formula  symmetry  system  theory  remark  ¹²C→¹³C isotope shift of the harmonic frequency for the defect's C atom [cm^-1]
4H-SiC  P63mc  C on Si's site next to F on C's site, 4H polytype, charge +3, Cs symmetry, local vibrational mode: the 2nd highest of 2  r²SCAN  may lie within the host's longitudinal optical band  -18.8